Calculations on tetragonal intermetallic Pd<sub>2</sub>PtAu (P4/mmm, #123) with r2SCAN meta-GGA yield a lowest q = 0 optical phonon frequency ν<sub>opt</sub> (minus sign if imaginary) of 69.56 cm^-1.
With DFT (PBEsol), we obtain for hexagonal RbBeAs (rubidium beryllium arsenide) (P-6m2, #187) a harmonic average of the effective mass of holes over crystal directions of 0.374 m_e, a shear modulus (VRH average) of 29.99 GPa, a Hill-averaged Young's modulus of 72.22 GPa, an elastic stiffness constant C<sub>11</sub> of 111.9 GPa and an elastic stiffness constant C<sub>12</sub> of 27.29 GPa.